{"formula": "cubic AgAl(001) slab", "sg": "Fd-3m", "case": "thickness t = 8.0 Å", "xc": "HSE06", "density of states within about 0.2 eV of the Fermi energy [states/eV per atom]": 0.362}
{"formula": "tetragonal CoNi3", "sg": "P4/mmm", "xc": "PBEsol", "density of states within about 0.2 eV of the Fermi energy [states/eV per atom]": 1.183, "avg. Fermi velocity v_F [10⁵ m/s]": 2.873, "near-E_F spin polarization [%]": -72.12, "G_H [GPa]": 117.1, "Hill-averaged Young's modulus [GPa]": 300.7, "second-order elastic constant C11 [GPa]": 432.2}
{"formula": "hexagonal ZrAuIn", "sg": "P-62m", "xc": "LDA", "density of states within about 0.2 eV of the Fermi energy [states/eV per atom]": 0.525}
{"formula": "cubic IrRh3", "sg": "Pm-3m", "xc": "optB88-vdW", "density of states within about 0.2 eV of the Fermi energy [states/eV per atom]": 1.229, "avg. Fermi velocity v_F [10⁵ m/s]": 5.285}
{"formula": "Zr2Zn2GaAl", "case": "(11-20) film, about 8 Å thick", "xc": "AM05", "density of states within about 0.2 eV of the Fermi energy [states/eV per atom]": 0.609}
{"formula": "orthorhombic YIrGa(001) slab", "sg": "Pnma", "case": "thickness t = 11.5 Å", "xc": "r2SCAN", "density of states within about 0.2 eV of the Fermi energy [states/eV per atom]": 0.631}
{"formula": "TaMn2Si", "sg": "Fm-3m", "case": "(110) surface, 8.2 Å film", "xc": "HSE06", "density of states within about 0.2 eV of the Fermi energy [states/eV per atom]": 0.222, "near-E_F spin polarization [%]": -91.23, "largest on-site spin moment [μ_B]": 3.331}
{"formula": "Ta2PdAl3", "sg": "P63/mmc", "case": "(10-10) surface, 8.9 Å film", "xc": "r2SCAN+SOC", "density of states within about 0.2 eV of the Fermi energy [states/eV per atom]": 0.647}
{"formula": "MgZr2Au3", "case": "(101) slab, ~12 Å slab cut parallel to {301} of the tetragonal parent structure, with Hg occupying the outermost Au sites", "xc": "r2SCAN", "density of states within about 0.2 eV of the Fermi energy [states/eV per atom]": 0.770}
{"formula": "tetragonal Nb8Sn", "sg": "I4/mmm", "xc": "r2SCAN+SOC", "density of states within about 0.2 eV of the Fermi energy [states/eV per atom]": 1.088}
{"formula": "monoclinic Sr2Ag2Ga(100) slab", "sg": "C2/c", "case": "thickness t = 20.0 Å", "xc": "HISS", "density of states within about 0.2 eV of the Fermi energy [states/eV per atom]": 0.453}
{"formula": "trigonal RuRhCoAl(11-20) slab", "sg": "P3m1", "case": "thickness t = 8.2 Å", "xc": "LDA", "density of states within about 0.2 eV of the Fermi energy [states/eV per atom]": 1.368, "near-E_F spin polarization [%]": -23.86, "largest on-site spin moment [μ_B]": 1.732}
{"formula": "tetragonal MgY2Cu2(100) slab", "sg": "P4/mbm", "case": "thickness t = 3.8 Å", "xc": "HSE06", "remark": "doubtful", "density of states within about 0.2 eV of the Fermi energy [states/eV per atom]": 0.620}
{"formula": "monoclinic SrLaO4", "sg": "Cm", "xc": "HSE06", "density of states within about 0.2 eV of the Fermi energy [states/eV per atom]": 0.750}
{"formula": "monoclinic Ni3Te2Se4(010) slab", "sg": "C2/m", "case": "thickness t = 3.7 Å", "xc": "r2SCAN", "density of states within about 0.2 eV of the Fermi energy [states/eV per atom]": 0.722}
{"formula": "tetragonal Pt5Cu(110) slab", "sg": "P4/mmm", "case": "thickness t = 5.8 Å", "xc": "LDA", "remark": "doubtful", "density of states within about 0.2 eV of the Fermi energy [states/eV per atom]": 1.636}
{"formula": "tetragonal IrNi4Zn5(110) slab", "sg": "P4/mmm", "case": "thickness t = 8.3 Å", "xc": "PBEsol", "remark": "doubtful", "density of states within about 0.2 eV of the Fermi energy [states/eV per atom]": 0.563}
{"formula": "rhombohedral BaAu6Ge(11-20) slab", "sg": "R-3m", "case": "thickness t = 10.2 Å", "xc": "r2SCAN", "density of states within about 0.2 eV of the Fermi energy [states/eV per atom]": 0.275}
{"formula": "rhombohedral Pd5Ni(10-10) slab", "sg": "R32", "case": "thickness t = 4.0 Å", "xc": "HSE06", "density of states within about 0.2 eV of the Fermi energy [states/eV per atom]": 0.428, "near-E_F spin polarization [%]": -37.51, "largest on-site spin moment [μ_B]": 1.608}
{"formula": "hexagonal MgYAl(10-10) slab", "sg": "P-62m", "case": "thickness t = 19.0 Å", "xc": "LDA", "density of states within about 0.2 eV of the Fermi energy [states/eV per atom]": 0.582}
{"formula": "tetragonal YNiCuSi2(100) slab", "sg": "I-4m2", "case": "thickness t = 11.8 Å", "xc": "HSE06", "density of states within about 0.2 eV of the Fermi energy [states/eV per atom]": 0.393}
{"formula": "hexagonal BaIr(11-20) slab", "sg": "P6_3/mmc", "case": "thickness t = 5.3 Å", "xc": "PBEsol", "remark": "doubtful", "density of states within about 0.2 eV of the Fermi energy [states/eV per atom]": 0.478}
{"formula": "tetragonal V8Mo(101) slab", "sg": "I4/mmm", "case": "thickness t = 11.3 Å", "xc": "N12", "density of states within about 0.2 eV of the Fermi energy [states/eV per atom]": 1.428}
{"formula": "InSn3Bi", "sg": "P21/m", "case": "(010) surface, 8.0 Å film", "xc": "HISS+SOC", "remark": "doubtful: the cells may differ in a second way, such as a distortion that only some of them made, so their differences needn't come from the stated change", "density of states within about 0.2 eV of the Fermi energy [states/eV per atom]": 0.328}
{"formula": "tetragonal FeCo2Pt(100) slab", "sg": "I-4m2", "case": "thickness t = 5.4 Å", "xc": "HISS", "density of states within about 0.2 eV of the Fermi energy [states/eV per atom]": 0.252, "near-E_F spin polarization [%]": -6.11, "largest on-site spin moment [μ_B]": 3.541}
{"formula": "monoclinic KAgInCl6(100) slab", "sg": "C2", "case": "thickness t = 6.9 Å", "xc": "HSE06", "density of states within about 0.2 eV of the Fermi energy [states/eV per atom]": 0.590}
{"formula": "RuCo2GeSi2", "sg": "P4mm", "case": "(110) surface, 4.1 Å film", "xc": "r2SCAN", "density of states within about 0.2 eV of the Fermi energy [states/eV per atom]": 0.506, "near-E_F spin polarization [%]": -29.07, "largest on-site spin moment [μ_B]": 1.101}
{"formula": "ZnGaSnSb3", "sg": "Imm2", "xc": "BEEF-vdW", "density of states within about 0.2 eV of the Fermi energy [states/eV per atom]": 0.043}
{"formula": "SrPdIn", "sg": "Pnma", "case": "(001) surface, 4.2 Å film", "xc": "vdW-DF-cx", "remark": "doubtful", "density of states within about 0.2 eV of the Fermi energy [states/eV per atom]": 0.667}
{"formula": "tetragonal CaRh2GaGe", "sg": "P4/nmm", "xc": "LDA", "density of states within about 0.2 eV of the Fermi energy [states/eV per atom]": 0.401}
{"formula": "V2MoAu", "case": "(100) slab, thickness t ≈ 9 Å (ordered-cell indices), Ag substitution at the outermost Au sites", "xc": "r2SCAN", "remark": "doubtful", "density of states within about 0.2 eV of the Fermi energy [states/eV per atom]": 0.747, "near-E_F spin polarization [%]": 24.75, "largest on-site spin moment [μ_B]": 2.262}
{"formula": "tetragonal Pd3Ni(100) slab", "sg": "I4/mmm", "case": "thickness t = 5.7 Å", "xc": "vdW-DF-cx", "density of states within about 0.2 eV of the Fermi energy [states/eV per atom]": 1.739, "near-E_F spin polarization [%]": -59.06, "largest on-site spin moment [μ_B]": 0.969}